When orthorhombic Ti<sub>6</sub>PtZn<sub>5</sub> (space group Cmmm, orthorhombic) is calculated with r²SCAN, the N(E<sub>F</sub>) with SOC is 0.56 per eV per atom and the cohesive energy per atom with spin-orbit coupling (SOC) is 3.75 eV per atom.
We ran r²SCAN on tetragonal Mg<sub>4</sub>IrZn (space group I4/mcm, tetragonal) and found that its N(E<sub>F</sub>) with SOC is 0.42 per eV per atom and its cohesive energy per atom with spin-orbit coupling (SOC) is 2.68 eV per atom.
When NaTcCl5 (space group C2/c) is calculated with r2SCAN+rVV10, the absolute value of eQV_zz/h at the technetium nucleus is 36.8 MHz and the highest Tc NQR frequency is 6.07 MHz.
We ran r²SCAN on monoclinic CaCoSi<sub>2</sub> (space group P2<sub>1</sub>/m, monoclinic) and found that its bare plasma frequency ω<sub>pl</sub> is 3.15 eV, its v<sub>F</sub>,rms is 4.46 ×10⁵ m/s, its ρ·λ is 23.7 ×10⁻¹⁶ Ω m², its lowest plasma frequency ω<sub>p</sub> is 2.28 eV, its largest principal plasma frequency is 3.84 eV and its product of resistivity and electron mean free path along the most favourable axis is 17.2 ×10⁻¹⁶ Ω m².
When Mn2GaAl (space group P4/mmm) is calculated with r²SCAN, the formation energy from the elements is -0.28 eV per atom.
We ran HSE on orthorhombic K<sub>3</sub>Bi<sub>5</sub>Cu<sub>2</sub>S<sub>10</sub> (space group Pnnm, orthorhombic) and found that its computed E<sub>gap</sub> is 1.58 eV.
When monoclinic LiCuP<sub>4</sub>O<sub>12</sub> (space group Cc, monoclinic) is calculated with r²SCAN, the average QTAIM charge of Li is 0.93 e, the average QTAIM charge of Cu is 1.47 e, the average QTAIM charge of P is 3.87 e and the average QTAIM charge of O is -1.49 e.
When hexagonal MnCuGa (space group P6<sub>3</sub>/mmc, hexagonal) is calculated with r²SCAN, the 450 nm reflectance is 51 %, the 550 nm reflectance is 52 %, the 633 nm reflectance is 52 % and the 650 nm reflectance is 52 %.
When Y2Ge3 (space group P4/mbm) is calculated with r²SCAN, the free-carrier plasma energy without interband screening is 3.54 eV, the lowest unscreened intraband plasma energy over electric-field directions is 2.90 eV, the energy of the lowest-lying plasmon is 15.33 eV, the LSPR quality factor −ε′/ε″ (λ = 633 nm) is 0.33, the solar absorptance of an opaque sample is 40 % and the T<sub>vis</sub> of a 10 nm film is 22 %.
When ThCoSn (space group P-62m) is calculated with r²SCAN, the Fermi-level density of states is 0.27 per eV per atom.
When tetragonal Pt<sub>9</sub>ZnSn<sub>2</sub> (space group P4/mmm, tetragonal) is calculated with r²SCAN, the imaginary dielectric function ε<sub>2</sub> (interband only) at 0.5 eV is 28, the imaginary dielectric function ε<sub>2</sub> (interband only) at 0.75 eV is 24, the imaginary dielectric function ε<sub>2</sub> (interband only) at 1 eV is 31, the imaginary dielectric function ε<sub>2</sub> (interband only) at 1.25 eV is 33, the imaginary dielectric function ε<sub>2</sub> (interband only) at 1.5 eV is 40 and the imaginary dielectric function ε<sub>2</sub> (interband only) at 2 eV is 43.
We ran r²SCAN on monoclinic Zr<sub>3</sub>NiSi<sub>3</sub> (space group C2/m, monoclinic) and found that its free-carrier plasma energy without interband screening is 2.41 eV, its lowest unscreened intraband plasma energy over electric-field directions is 2.21 eV, its energy of the lowest-lying plasmon is 18.30 eV, its solar absorptance of an opaque sample is 47 %, its T<sub>vis</sub> of a 10 nm film is 26 % and its hyperbolic bandwidth is 0.00 eV.
We ran r2SCAN+rVV10 on triclinic C<sub>28</sub>H<sub>32</sub>N<sub>2</sub>O<sub>4</sub>S<sub>4</sub> (space group P-1, triclinic) and found that its m<sub>h</sub> at 5° to [100] is 7.3 m₀.
When CaAc2TlN (space group P4/mmm) is calculated with r2SCAN+rVV10, the Fermi-level density of states is 0.18 per eV per atom.
When Ta4Co2C (space group Fd-3m) is calculated with r²SCAN, the magnetization is 0.39 T and the spin polarization at E<sub>F</sub> is -16 %.
When rhombohedral Sc<sub>2</sub>HfZr<sub>4</sub> (space group R3m, rhombohedral) is calculated with r²SCAN, the ρλ product along the least favorable axis is 29.7 ×10⁻¹⁶ Ω m² and the current spin polarisation P is -5 %.